Calculated properties

scission of surface-bound CNH2 into surface-bound NH2 and a carbon adatom on the Co/Si termination of CoSi2(110) was studied in harmonic transition-state theory on r²SCAN+rVV10//rev-vdW-DF2 (remark: the same calculation in rev-vdW-DF2 missed its lab check on barriers), where its log10 of the forward rate constant in s⁻¹ at 200 °C equals -1.5, its log10 of the forward rate constant in s⁻¹ at 300 °C equals 0.9, its log10 of the forward rate constant in s⁻¹ at 400 °C equals 2.7 and its log10 of the reverse rate constant in s⁻¹ at 300 °C, per site at unit coverages equals -3.9.
F/ZrSi2(021) with Si termination, F present as an atomic layer (axes c < a < b, 9.8 F atoms/nm²) was studied in r²SCAN+rVV10 on rescaled rev-vdW-DF2 geometries (remark: the same calculation in rev-vdW-DF2 missed its lab check on pure metals), where its mean adsorption energy per adsorbed F atom with respect to gaseous HF minus 0.5 H2, negative = exothermic equals -1.40 eV.
The germanium–magnesium complex (GeC–MgC) in cubic diamond (C) (in its lowest form at each charge) was studied in r²SCAN, where its ΔV_rel (q = -1, EF = EV) equals 19.4 Å³, its defect relaxation volume in charge state -1 at EF = E_CBM equals 18.6 Å³, its (dE_f/dε_∥)_min over orientations, (001) biaxial strain, tension positive, q = -1, EF = E_VBM equals -1014 meV/%, its maximum dE_f/dε over defect orientations for biaxial tensile strain in the (001) plane, q = -1, EF at the VBM equals -891 meV/%, its strain sensitivity of the defect formation energy under [110] uniaxial tensile stress, signed minimum over orientations (q = -1, Fermi level at VBM) equals -564 meV/% and its upper limit over orientations of the formation energy vs. tensile strain slope, uniaxial stress along [110], charge -1, Fermi energy at the valence band edge equals -316 meV/%.
the gas-phase proton-transfer reaction Nb(OH)Cl4 + H2O → Nb(OH)2Cl3 + HCl was studied in transition-state theory with Eckart tunneling on PW6B95-D3(BJ)//ωB97X-D3(BJ) (remark: the same calculation in ωB97M-V missed its lab check on rates), where its log10 of the bimolecular rate constant in cm³/(molecule·s) at 100 °C (high-pressure limit) equals -15.5, its log10 of the bimolecular rate constant in cm³/(molecule·s) at 200 °C (high-pressure limit) equals -15.1, its log10 of the bimolecular rate constant in cm³/(molecule·s) at 300 °C (high-pressure limit) equals -14.8 and its log10 of the bimolecular rate constant in cm³/(molecule·s) at 400 °C (high-pressure limit) equals -14.6.
Cr on Mg's site in MgO (Fm-3m) (net spin 3 μB at charge +1 and 4 μB at charge 0) was studied in DD-r²SCAN + one-dimensional multiphonon theory with HSE06 coupling (remark: from an extrapolated curve; such values missed their lab check badly, and real capture can be far faster), where its direct nonradiative multiphonon electron capture cross section at T = 300 K, initial charge state +1 equals 1.5e-16 cm².
W on In's site in InAl3P4 (P-43m) (an ordered alloy) was studied in HSE (remark: spin-orbit coupling matters here, and is left out; less sure for a partly filled d or f shell; the host's gap may be too narrow), where its E(0/1+) - E_VBM equals 1.55 eV, its E_CBM - E(0/1+) equals 0.85 eV, its E(1-/0) - E_VBM equals 2.03 eV and its E_CBM - E(1-/0) equals 0.37 eV.
Within rev-vdW-DF2, the band of the Si-O stretch of OH bonded to Si (mixed with the bend of OH bonded to Si; motion of the slab's own bonds; 5 modes per cell) at the reacting site before the step O-SiMe3* + Sn(NMe2)4 → O-Sn(NMe2)3* + SiMe3(NMe2) (earlier: SiMe3(NMe2) binds at O-H and loses NMe2 as HNMe2) on α-cristobalite SiO2(101) with 4.9 single silanols per nm² (1.6 nm² cell) (remark: not checked against measurements) is found to have an absolute IR intensity A per cell (E-field perpendicular to the surface) of 350 km/mol.
An O atom (of a hydroxyl; neighbours Ga at 1.93 Å (which has 4 O), Zn at 2.05 Å (4 O), In at 2.24 Å (6 O); H at 0.980 Å; 0.98 Å from the defect) at interstitial H (charge +1; as a hydroxyl; nearest metals Ga at 2.4 Å, Zn at 2.6 Å, In at 2.7 Å, Ga at 2.8 Å and In at 2.9 Å) in amorphous indium gallium zinc oxide with an atomic ratio of In:Ga:Zn = 2:2:1 (1 eV broadening, energy scale calibrated to ZnO's measured peak) was studied in LAK with a full core hole on r²SCAN geometries (remark: not checked against measurements; a learned potential made the glass), where its σ_abs at the only O K-edge peak equals 1.70 Mb.